Computed values

We ran HSEsol on ordered AgBr0.75Cl0.25 [#38] (remark: doubtful: it includes the strain energy of another functional's geometry) and found that its mixing enthalpy with respect to P42/mnm AgCl and P42/mnm AgBr is 1.563 meV/atom.